Calculated properties

Crystal & Symmetry & Functional & Remark & Isotropic aggregate V$_{S}$ [km/s] & Debye temperature from elastic wave velocities [K] \\
\hline
K2Li4LaAcAs4 & C2/m & PET-MAD-S 1.6 (machine-learned potential) & - & 2.536 & 283.4 \\
MgRuSi$_{2}$O$_{6}$ & C2/m, No. 12 & r²SCAN & - & 3.163 & 480.9 \\
CsRb$_{3}$Mg$_{4}$Bi$_{4}$ & I4mm, No. 107 & MACE-MPA-0 (machine-learned potential) & - & 1.509 & 148.8 \\
Cr$_{2}$CoAl$_{3}$ & P4/mmm, No. 123 & HISS & not the ground state; doubtful: it relaxed to a cell whose proportions differ from the given one's by over 8% & 4.037 & 549.2 \\
CaMg3As2N6 & P1 & PET-OMat-S (machine-learned potential) & - & 4.112 & 577.9 \\
Cd$_{4}$As$_{3}$P$_{5}$ & P2, No. 3 & PET-OMAD-S (machine-learned potential) & - & 2.161 & 252.8 \\
Al$_{4}$GaInP$_{6}$ & P3m1 & PBEsol & - & 3.680 & 441.3 \\
NiRhSi$_{4}$ & P4/mmm, No. 123 & PBEsol & - & 3.029 & 422.4 \\
Pb$_{2}$Sb$_{2}$O$_{7}$ & Imma, No. 74 & PBEsol & - & 2.953 & 406.8 \\
LaYSe3 & Fdd2 & PET-OMAD-S (machine-learned potential) & - & 1.738 & 184.1 \\
Be$_{2}$HF$_{3}$ & C2, No. 5 & SevenNet-l3i5 (machine-learned potential) & - & 3.221 & 456.8 \\
Mg$_{3}$Sc$_{6}$Hf$_{2}$Ti & Cmmm, No. 65 & PET-MAD-S 1.6 (machine-learned potential) & - & 2.449 & 285.2 \\
La$_{4}$Cu$_{2}$LiZnSi$_{4}$ & Imm2, No. 44 & PBEsol & - & 2.775 & 331.5 \\
Ag$_{2}$Zn$_{2}$In$_{2}$Te$_{3}$Se$_{3}$ & P1, No. 1 & PET-OMAD-S (machine-learned potential) & - & 1.696 & 186.0 \\
Zn$_{2}$MgSTeSe & C2, no. 5 & PBEsol & - & 2.223 & 256.3 \\
SnSi$_{4}$C$_{5}$ & Imm2, No. 44 & PET-MAD-S 1.6 (machine-learned potential) & - & 6.062 & 884.2 \\
Ag$_{6}$Au$_{2}$Te$_{3}$Se & R3, No. 146 & PBEsol & - & 1.166 & 137.4 \\
Ag3InGa2O6 & C2/m & PET-OMAD-S (machine-learned potential) & - & 2.444 & 350.2 \\
Y2Ti2SiGe & Imma & MACE-MPA-0 (machine-learned potential) & - & 3.275 & 394.2 \\
Sr$_{4}$SiGeO$_{8}$ & F222, No. 22 & PBEsol & - & 2.620 & 352.3 \\
ZnScGaSe2STe & P1 & MACE-MPA-0+D3(BJ) (machine-learned potential) & - & 1.742 & 195.8 \\
Bi2ScAlO6 & R3 & MACE-MPA-0 (machine-learned potential) & - & 2.595 & 366.3 \\
CaCdAl$_{8}$O$_{14}$ & C2, No. 5 & HSE06 & - & 3.884 & 561.7 \\
Cd2HgZnS4 & Amm2 & PBEsol & - & 1.896 & 222.3 \\